First-principles data

Formula; Case; Functional; Remark; +2/+1 CTL referenced to the VBM of amorphous Al2O3 [eV]
vacant O site near the boundary between non-crystalline Al2O3 and non-crystalline SiO2; 3-coordinated site (all Al) in amorphous Al2O3, 4.4 Å away from interface 1; DFT-r2SCAN; "one site in one model; a metastable level in HSE06; includes a wider rearrangement of the stack; not converged with the cell's size; a lower structure may be missing; the same calculation in HSE06 missed its lab check"; 2.89